Simulation summary

zinc phosphide (ZnP3) (Pmmn) was studied in DFT-r2SCAN (remark: metallic, and in good metals electrons carry most of the heat), where its K/G equals 1.37, its longitudinal acoustic velocity equals 6.63 km/s, its v_t equals 4.03 km/s, its mean sound speed equals 4.45 km/s, its Debye temperature T_D equals 501 K and its amorphous limit of the lattice thermal conductivity equals 1.2 W/m·K. Within r2SCAN+rVV10, KC6HO4Cl2·2H2O (P21/c) is found to have a K/G of 2.02, a longitudinal acoustic velocity of 4.31 km/s, a v_t of 2.35 km/s, a mean sound speed of 2.63 km/s, a Debye temperature T_D of 347 K and an amorphous limit of the lattice thermal conductivity of 0.99 W/m·K. C7H12Cl6N6O6 (C2) was studied in r2SCAN+rVV10, where its K/G equals 2.37, its longitudinal acoustic velocity equals 4.01 km/s, its v_t equals 2.08 km/s, its mean sound speed equals 2.33 km/s, its Debye temperature T_D equals 307 K and its amorphous limit of the lattice thermal conductivity equals 0.89 W/m·K. Within DFT-r2SCAN, niobium rhodium boride (Nb2Rh6B) (Fm-3m) (remark: metallic, and in good metals electrons carry most of the heat) is found to have a K/G of 2.45, a longitudinal acoustic velocity of 6.15 km/s, a v_t of 3.16 km/s, a mean sound speed of 3.54 km/s, a Debye temperature T_D of 440 K and an amorphous limit of the lattice thermal conductivity of 1.2 W/m·K. Within DFT-r2SCAN, La3Mg2Cu4 intermetallic (C2/m) (remark: metallic, and in good metals electrons carry most of the heat) is found to have a K/G of 3.20, a longitudinal acoustic velocity of 3.50 km/s, a v_t of 1.65 km/s, a mean sound speed of 1.85 km/s, a Debye temperature T_D of 195 K and an amorphous limit of the lattice thermal conductivity of 0.47 W/m·K. Within r2SCAN+U, CuMn2(PO4)3 (P-1) is found to have a K/G of 1.75, a longitudinal acoustic velocity of 6.31 km/s, a v_t of 3.59 km/s, a mean sound speed of 4.00 km/s, a Debye temperature T_D of 526 K and an amorphous limit of the lattice thermal conductivity of 1.5 W/m·K. Within DFT-r2SCAN, Hf3Mn2Pd (P4/mmm) (remark: metallic, and in good metals electrons carry most of the heat) is found to have a K/G of 2.21, a longitudinal acoustic velocity of 4.64 km/s, a v_t of 2.46 km/s, a mean sound speed of 2.75 km/s, a Debye temperature T_D of 323 K and an amorphous limit of the lattice thermal conductivity of 0.83 W/m·K. Within DFT-r2SCAN, LaBiRu2O7 (Imma) is found to have a K/G of 2.31, a longitudinal acoustic velocity of 6.20 km/s, a v_t of 3.25 km/s, a mean sound speed of 3.63 km/s, a Debye temperature T_D of 462 K and an amorphous limit of the lattice thermal conductivity of 1.3 W/m·K.